B2 ScCd: calculated and measured properties

Lattice constant a
- calculated, DFT (PBEsol): 3.486 Å
- calculated, r2SCAN meta-GGA: 3.522 Å
- calculated, DFT (PBE): 3.535 Å
- measured: 3.513 Å (CsCl type, 298 K)